Computed values

Within SG4, NbPt (Pmma) (remark: without LO-TO splitting) is found to have a highest zone-center phonon of 217 cm-1.
zinc-blende cobalt mononitride (ε_[110] = -1.5%, uniaxial) was studied in r2SCAN (remark: without LO-TO splitting), where its highest zone-center phonon equals 649 cm-1.